Simulation summary

When Ga2AlInAs3Sb (Cm) (-1% biaxial strain in the (100) plane) is calculated with HSEsol+SOC, the calculated smallest direct gap is 0.980 eV, the energy relative to the unstrained cell is 2.394 meV/atom and the mean in-plane stress, positive in tension is -1.567 GPa.